DFT results

Crystal, Space group, System, Theory, Remark, Result
In6GaAs7, R3m, +0.5% biaxial strain in the (0001) plane, PBE, -, (0001) out-of-plane strain -0.287 %
MnWO3F2, Cmcm, -, PBE+U, -, average volume per atom 14.1 Å³ per atom
trigonal AgSb2AlS5, No. 156, -, TPSS, doubtful: it includes the strain energy of another functional's geometry, E_form -0.34 eV/atom
orthorhombic Li2Ca2SbAs, No. 25, -, PET-MAD-S 1.6 (machine-learned potential), -, E_form -1.01 eV/atom